Calculated properties

Task: estimate the DFT (r2SCAN) result for monoclinic Ba5CaAu3 in No. 10.
Answer: states at the Fermi level per eV per atom of its element (Ba 5d) 0.85, states at the Fermi level per eV per atom of its element (Ca 3d) 0.33 and states at the Fermi level per eV per atom of its element (Au 5d) 0.023